First-principles data

- layer of SiO2 on top of Si3N4, interstitial O (charge +1; spin moment 1 μB; 2.9 Å into the amorphous Si3N4 from the interface; nearest its centre are O at 0.0 Å, Si at 1.6 Å and Si at 1.6 Å) in a stack: PBEsol on HSE06 geometries (remark: atoms' shifts narrowly missed their lab check; one small model of the interface; atoms move off their sites) initial-state contribution to the defect-induced N 1s binding-energy shift ΔE_B of an individual atom 2.7 Å from the defect center (algebraically largest of 3 distinct shifts at that distance) 1.46 eV, initial-state shift in the 1s binding energy of one nitrogen atom caused by the defect centered 3.0 Å away 0.33 eV, initial-state shift in the 1s binding energy of one oxygen atom caused by the defect centered 3.0 Å away 0.26 eV, defect-induced initial-state Si 2p binding-energy shift for one atom 3.2 Å from the defect center (lower-valued of 2 site types at that distance) 0.11 eV, defect-induced Si 2p BE shift without final-state effects (one atom 3.2 Å from the defect center, higher signed value of the 2 site types there) 0.80 eV, defect-induced initial-state Si 2p binding-energy shift for one atom 3.4 Å from the defect center (lower-valued of 2 site types at that distance) 0.18 eV